Formula & Symmetry & Case & Functional & Remark & Result \\
\hline
non-crystalline Al$_{2}$O$_{3}$ with 7.2 surface OH groups per square nanometer & - & reaction WF6 → WF5* + F* at a full inhibitor layer of aniline (bound by aniline + OH* → C6H6N* + H2O; 4.5 per nm²), 1.11 nm² cell & HSE06-D3(BJ)//r2SCAN+rVV10 & not checked against measurements; one patch of a glass that a learned potential made; the slab has a lower form & energy change of reaction from isolated reactants to adsorbed products 2.21 eV \\
pristine Ru(0001) & - & tetrakis(dimethylamido)hafnium adsorbed on a full inhibitor layer of 2,2,6,6-tetramethyl-3,5-heptanedione (enol) (bound by Hthd → C11H19O2* + ½ H2; 1.9 per nm²), 1.57 nm² cell & optB88-vdW//r2SCAN+rVV10 & not checked against measurements & molecular ΔE$_{ads}$ (negative for binding) -0.87 eV \\
anatase titanium(IV) oxide & - & F-on-O substitution (FO) & DD-RSH-CAM & a further charge may be stable; this method missed its lab check & highest thermodynamically stable charge state 1 e; minimum stable charge state 0.00 e \\
bare Si(100), with buckled dimers (p(2×2)) & - & surface Si atom (bonded to 3 Si, and to In of the adsorbate; 0.4 Å below the adsorbate-free surface's top heavy atom; one of 2 alike) beside reacted InCl3 (split into In (on Si) and 3 × Cl (on Si)), coverage 0.85 per nm² & HSE06 ΔSCF on r2SCAN+rVV10 geometries & its lab check passed, but had no case like this; other products may be lower & Si 2p3/2 core-level binding energy (CLBE, from the surface's pre-adsorption vacuum level, aligned to one measured peak) 104.43 eV; Si 2p3/2 BE shift from the substrate signal 0.13 eV \\
gas-phase dissociation IrMe(CO)4⁺ → IrMe(CO)3 + CO⁺ & - & - & ωB97M-V//ωB97X-D3(BJ) & not checked against measurements & dissociation energy D_0 7.21 eV \\
ionizing collision of an electron with a free CF$_{3}$Cl molecule producing CF$_{3}$ + Cl⁺ + 2e & - & - & PBE0-D3(BJ)//ωB97X-D3(BJ) & - & 0 K thermochemical threshold energy 16.59 eV \\
the aqueous conversion of [MoO2(C6H6O7)(OH)]⁻ (distorted octahedral, singlet, ligand bound by 1 alcohol O and 2 carboxyl O, protonated at carboxyl O ×2) to [MoO2(C6H6O7)(OH)]⁻ (trigonal bipyramidal, singlet, ligand bound by 1 alcohol O and 1 carboxyl O, protonated at carboxyl O ×2) & - & ligand, in any protonation state: citrate & LC-ωPBE-D3(BJ)/SMD//B3LYP-D4 with no outer waters & not checked against measurements & Gibbs energy change under standard-state conditions at 25 °C 17.0 kJ/mol \\
self-trapped holes (a peroxide at charge +2) in amorphous InGaZnO4 of low density (4.75 g/cm³) & - & on atoms within a few Å of an O site at the top of the valence band, originally bonded to Zn at 1.92 Å, Zn at 1.94 Å, In at 2.12 Å, Fermi level at the conduction band minimum, against the perfect film & HISS & a learned potential made the glass; not checked against measurements, and a related check on crystals missed; one site in one model; includes a lasting rearrangement of the glass & energy of formation for charge state +2 4.22 eV \\
pristine W(110) & - & MoCl5 adsorbed on a full inhibitor layer of butanethiol (bound by BuSH → C4H9* + S* + ½ H2; 2.7 per nm²), 1.48 nm² cell & transition-state theory on optB88-vdW//r2SCAN+rVV10 & not checked against measurements; the inhibitors move aside, over an unknown barrier; with estimated vibrations & Arrhenius parameter E$_{a}$ of molecular desorption at 400 °C 4.34 eV; log10(k$_{des}$/s⁻¹) for molecular desorption at 250 °C -23.2; log10(k$_{des}$/s⁻¹) for molecular desorption at 400 °C -13.8; log10(k$_{des}$/s⁻¹) for molecular desorption at 550 °C -7.9 \\
freestanding (001)-oriented ZrO$_{2}$ thin film 4 cation layers thick, cut from the ferroelectric orthorhombic Pca2_1 phase & - & polar axis c, 1×2 cell, with 1 × (O²⁻ added on the positive face and O²⁻ taken off on the negative face) per 53 Å² cell & r2SCAN+rVV10 & not checked against measurements; it may have no barrier to the lower form; only metastable & CN_eff (cation layer 1 from the polarization's positive face) 4.8; CN_eff (cation layer 2 from the polarization's positive face) 6.8; CN_eff (cation layer 3 from the polarization's positive face) 6.6; CN_eff (cation layer 4 from the polarization's positive face) 5.2 \\
dried amorphous SiO$_{2}$ surface exposing strained Si sites (free OH density 1.4 nm⁻²) & - & reaction Si2H6 → SiH2(SiH3)* + H* (opening one of the surface's Si-O bonds), 1.45 nm² cell, gas at 10 Pa & transition-state theory on ωB97M-V//r2SCAN+rVV10 & r2SCAN+rVV10 missed its lab check on sticking probabilities; a lower, reacted state exists; one patch of a glass that a learned potential made; the product can fall back, so it assumes a further step that takes 1 s; the slab has a lower form & log10 of the net turnover frequency in s⁻¹ at 150 °C, neglecting competing reactions -0.1; log10 of the net turnover frequency in s⁻¹ at 250 °C, neglecting competing reactions -0.2; log10 of the net turnover frequency in s⁻¹ at 350 °C, neglecting competing reactions -0.4; log10 of the net turnover frequency in s⁻¹ at 450 °C, neglecting competing reactions -1.4 \\
gas-phase dissociative ionization e⁻ + BCl2(acac) → BCl(acac)⁺ + Cl + 2 e⁻ & - & acac: acetylacetonato & ωB97M-V//ωB97X-D3(BJ) & not checked against measurements & 0 K thermochemical threshold energy 9.48 eV \\
single gas-phase pair of neutral As and Br atoms & - & lowest electronic state found, head-on collision, by centre-of-mass energy & scalar-relativistic CCSD(T) & not checked against measurements & distance of closest approach at 1 eV 1.809 Å; distance of closest approach at 3 eV 1.727 Å; distance of closest approach at 10 eV 1.564 Å; distance of closest approach at 30 eV 1.350 Å; distance of closest approach at 100 eV 1.071 Å; distance of closest approach at 300 eV 0.824 Å \\
HBr-covered MgO(100) (2.8 HBr/nm², initially bare) & - & removal of one surface atom as MgBr2(g), 1.41 nm² cell & HSE06//r2SCAN+rVV10 & not checked against measurements; a rebuilt layer, which a real surface needn't reach; an upper bound & energy of removal at the most favourable site found, using surface ligands where any are needed 2.69 eV \\
trimolybdenum silicide & Pm-3n, #223 & - & PBEsol on rescaled r2SCAN geometries & not checked against measurements & bulk ballistic conductance per unit area along [10-1] at 300 K 0.771 ×10¹⁵ S/m² \\
amorphous InGaZnO_x (In/Ga/Zn molar ratio 4/2/3) & - & O atom (bonded to 1 In and 2 Ga; 3.80 Å from the defect) at an O vacancy holding two H (charge +2; as one H on metal and a hydroxyl; the missing O was bonded to 2 In and 2 Ga; nearest metals Ga at 1.8 Å, Ga at 2.2 Å, In at 2.4 Å, In at 2.5 Å and Zn at 3.5 Å) & LAK on r2SCAN geometries & such values missed their lab check; a learned potential made the glass & ¹⁷O quadrupole coupling constant (C_Q) -2.91 MHz \\
a-C:H (36 at.% H, C$_{96}$H$_{54}$) & - & reaction C=C + HF → C(F)-CH of one molecule with one C=C bond, at one 1.34 Å bond picked as typical, with the attacked C bonded to 3 C, and the double bond's other C to 1 H and 2 C at angles of 118° and 118° to the bond & r2SCAN+rVV10 & barely checked against measurements; the glass is a bond-switching model; probably about 0.2 eV too low, to judge by coupled cluster on molecules & E(TS) − E(free molecule) − E(empty glass) 1.78 eV; ΔE‡ relative to the molecule's lowest minimum beside the bond 0.80 eV \\
gaseous AlMe(OSiH3) & - & name: methyl(siloxo)aluminium & ωB97M-V//ωB97X-D3(BJ) & not checked against measurements & VIE 7.36 eV; adiabatic ionisation energy 6.41 eV; E(neutral) − E(anion) with both at the neutral equilibrium geometry 0.99 eV; AEA 1.32 eV; anion vertical detachment energy 1.67 eV \\
[TiOCl(H$_{2}$O)$_{4}$]+ in water & - & distorted octahedral, singlet & B3LYP-D4/C-PCM with no outer waters & - & harmonic wavenumber of the highest-frequency mode 3832 cm⁻¹ \\
amorphous InGaZnO_x (In/Ga/Zn molar ratio 1/2/1) & - & Ga atom (with a share of the trapped electrons; neighbours O at 1.88, 2.01 and 2.04 Å; nearest metal Ga at 2.52 Å; 1.55 Å from the defect) at an O vacancy (charge 0; the missing O was bonded to 3 Ga; nearest metals Ga at 1.5 Å, Ga at 1.7 Å, Ga at 2.6 Å, Ga at 3.4 Å and Zn at 3.4 Å) & LAK on r2SCAN geometries & such values missed their lab check; a learned potential made the glass & nuclear quadrupole coupling constant C_Q of ⁷¹Ga 25.2 MHz; η (EFG) 0.79 \\
gas-phase dissociative electron attachment e⁻ + Zr(NEtMe)2 → Zr(NEtMe) + NEtMe⁻ & - & - & r2SCAN-D4//ωB97X-D3(BJ) & not checked against measurements; a ground state's spin is unsure & 0 K thermochemical threshold energy 3.34 eV \\
gas-phase reaction Zn(SiMe3)2 → Zn(SiMe3) + SiMe3 & - & - & ωB97M(2)//PBE0-D3(BJ) & - & bond dissociation energy at 298 K (as an enthalpy) 267.6 kJ/mol \\
PdAl & P213 & 0.2 at.% excess Al & PBEsol + dilute-defect thermodynamics & the same calculation in r2SCAN missed its lab check on diffusion in compounds & E$_{a}$ = E$_{f}$ + E$_{m}$ for diffusion by the Pd interstitial mechanism at 300 °C, effective value 4.98 eV \\
Zr-Ni-In compound Zr$_{2}$Ni$_{2}$In & P4/mbm, #127 & r2SCAN structure & HSE06 + Boltzmann transport with a constant mean free path & the same calculation in r2SCAN missed its lab check; so anisotropic that a polycrystal's value can lie far from the mean & apparent charge-carrier density from the modulus of the mean Hall constant at 295 K 1.36 ×10²² cm⁻³; μ$_{Hall}$/ℓ (T = 295 K, MFP ℓ in nm) 2.91 cm²/Vs \\
WC & P-6m2 & Ag on W's site & r²SCAN & - & QTAIM atomic charge q(Ag) 0.29 e; magnetic moment on the Ag atom 0.0 μ_B; relaxation volume 2.8 Å3; minimum Ag-C distance 2.34 Å; minimum Ag-W distance 2.81 Å \\
P42/nmc-phase ZrO$_{2}$ with 6.25% Sn cation substitution and uncompensated vacancies on 1.56% of the O sites & - & stress-free, one quasi-random Zr30Sn2O63 cell & r²SCAN & not checked against measurements & mean high-frequency relative permittivity 5.12 \\
OH-terminated 4H-SiC(0001) (one OH per surface Si) with 3.1 OH/nm² replaced by Cl & - & reaction OH(surface) + HCl(g) → Cl(surface) + H2O(g), 0.98 nm² cell & r2SCAN+rVV10 & this method missed its lab check on metals; on the hexagonally stacked one of this polytype's two terraces; the starting surface has a lower form & ΔE$_{r}$ averaged over coverage from 0 to this value 0.42 eV; ΔE$_{r}$ averaged over the coverage interval starting at 1.0 nm⁻² and ending at this coverage 0.43 eV \\
TiSi$_{2}$(001) (Strukturbericht C54, clean surface) & - & surface Ti atom (bonded to H and 7 Si, and to C of the adsorbate; 0.1 Å below the adsorbate-free surface's top heavy atom) beside reacted Ta(NtBu)(NEt2)3 (split into C12H29N3Ta (on Si and Ti) and C4H10N (on Si and Ti)), coverage 0.64 per nm² & r2SCAN on r2SCAN+rVV10 geometries & the thin slab distorts; the surface is metastable, as it has a lower form; other products may be lower & ground-state q$_{Bader}$(Ti) 1.18 e; Bader atomic charge q(Ti) in the core-hole final state, hole charge counted 0.77 e \\
short-circuited metal-insulator-metal stack (metal: Mo(110), insulator: wurtzite Al$_{0.67}$Sc$_{0.33}$N(0001)) & - & 10 cation planes thick, ordered alloy with zigzag chains of the rarer cation, bcc Mo strained to fit the film, abrupt single-domain model, at the interface that the polarization points away from & r2SCAN+rVV10 & not checked against measurements & interlayer spacing between the last cation layer of the film and the first electrode layer 2.55 Å; buckling of the first electrode layer 0.28 Å; Bader charge summed over the near half of the electrode, per interface area 3.39 e/nm²; ⟨q$_{Bader}$⟩ of the film's outermost N atoms -2.02 e; z(outermost N) − z(outermost cations) in the film (z pointing outward) 0.86 Å \\
amorphous indium gallium oxide (In:Ga = 1:5 in atomic ratio) with interstitial hydrogen & - & 180-atom sample no. 2 & HSE06 (relaxed in HSE06) & a learned potential made the glass; not checked against measurements; the RPA puts such levels lower in energy & thermodynamic transition level (+1/-1) below E$_{C}$ (most favorable site per charge state, only hydride configurations at q = -1) -0.40 eV; trap depth below E$_{C}$ of the (+1/-1) level, with the energetically preferred site taken for each charge -0.08 eV \\
the gas-phase ion-pair formation e⁻ + SbO2Br → SbOBr⁺ + O⁻ + e⁻ & - & - & B2GP-PLYP-D3(BJ)//ωB97X-D3(BJ) & not checked against measurements & 0 K thermochemical threshold energy 10.78 eV \\
lone Ru atom on a substrate-free h-BN monolayer having a single vacancy at an B site & - & - & rev-vdW-DF2 on r2SCAN+rVV10 geometries & the same calculation in r2SCAN+rVV10 missed its lab check & binding energy at the most stable site, relative to the free atom (positive = bound) 9.39 eV; energy at the top of the pass-through barrier, relative to the atom far from the sheet -7.38 eV; ΔE at the most stable site, relative to an adatom on the defect-free sheet -8.24 eV; energy difference between the penetration transition state and an adatom on the pristine sheet, positive if the transition state is higher -6.23 eV \\